C₂N₄O₄S₃ [C2/c] (at a pressure of 4.5 GPa) was studied in rVV10 (remark: doubtful), where its mean electron effective mass equals 2.26 m_e.